Simulation summary

| Formula | Case | Functional | Remark | ⁷¹Ga C_Q [MHz] | Quadrupolar asymmetry |
|---|---|---|---|---|---|
| amorphous InGaZnO4 (cooled at 3 K/ps) | Ga atom (neighbours O at 1.81, 1.82 and 1.86 Å; H at 1.61 Å; nearest metal Zn at 2.98 Å; 1.61 Å from the defect) at an O vacancy holding one H (charge +1; as H on metal; the missing O was bonded to 2 Ga and 1 Zn; nearest metals Ga at 1.7 Å, Zn at 1.8 Å, Ga at 2.1 Å, Zn at 3.6 Å and In at 3.6 Å) | HSE06 on r2SCAN geometries | such values missed their lab check; a learned potential made the glass; includes a lasting rearrangement of the glass | -10.7 | 0.69 |